tetragonal NbHfO4 (space group No. 113), neutral Hf vacancy, 24-atom cell; r²SCAN; mean outward shift of the defect site's first shell of neighbours 0.176 Å; largest shift of a host atom 0.265 Å
tetragonal Al6CuNi3Ru2 (space group No. 99), neutral Ru vacancy (site 2 of 2), 48-atom cell; r²SCAN; mean outward shift of the defect site's first shell of neighbours -0.011 Å; largest shift of a host atom 0.043 Å